compound & space group & theory & Eg (r2SCAN+SOC) [eV] \\
\hline
BaPbSn & P21/m, #11 & r²SCAN with spin-orbit coupling & 0.00 \\
ZnGaAsPo & P3m1, #156 & r²SCAN with spin-orbit coupling & 0.00 \\
Mg2NiSn & F-43m, #216 & r²SCAN with spin-orbit coupling & 0.00 \\